First-principles data

Calculations on SrCdZnAs2(11-20) surface [P3m1, trigonal] (8.6 Å thick film) with PBEsol yield an ionization energy of 3.95 eV.